First-principles data

An added F atom (bonded to 1 Ge at 1.82 Å and 1 Hf at 2.43 Å with an angle of 156°; 0.7 Å into the amorphous HfO2 from the interface) at a Ge dangling bond (backed by three Ge) with added F (charge 0; at the interface) in a stack of HfO₂-covered Ge(001) was studied in hybrid DFT (HSE06) (remark: one small model of the interface), where its IAO atomic charge of fluorine in the electronic ground state equals -0.50 e.